DFT (r2SCAN) predicts that Ge5OSe4 (space group P21/c) has an E_f of -0.40 eV/atom. DFT (r2SCAN) predicts that In2WO3 (space group Pmmm) has an E_f of -1.44 eV/atom. DFT (r2SCAN) predicts that fcc In (treated as non-magnetic) has an E_f of 0.00 eV/atom. DFT (r2SCAN) predicts that AlIrO3 (space group R3m) has an E_f of -1.93 eV/atom.